Crystal; Space group; System; Functional; Remark; Calculated energy gap between occupied and unoccupied states [eV]
TlSe-type InGaTe2; -; substitutional Pd impurity at the In site, dopant: Pd, 25%; LDA; -; 0.000
RuAl2; I4/mmm; Hf substituting for Ru, 1 in 9; AM05; -; 0.000
Ga7AlAs2Sb6; Cm; neutral As vacancy (next to 4 Ga), 32-atom cell; HSE06; -; 0.000
413 MAX phase Ti4AlN3; -; substitutional Ca impurity at the Ti site (3-fold site), dopant: Ca, 12.5%; r2SCAN; doubtful: the moment doesn't fit the electron count, so bands are partly filled on this k-mesh; 0.000
GaAl2P3; P3m1, #156; substitutional Ge impurity at the Ga site (site 2 of 2), 1 of 8 replaced; HSE06; -; 0.000
Zr3Au2Al; Fd-3m; -; HSE06; -; 0.000
Cs2NaVF6; R-3m, #166; neutral F monovacancy (site 1 of 2), supercell size: 40 atoms; r2SCAN; -; 0.000
chalcopyrite CuInSe2; I-42d; Pt substituting for In, 1 in 8; PBEsol; -; 0.000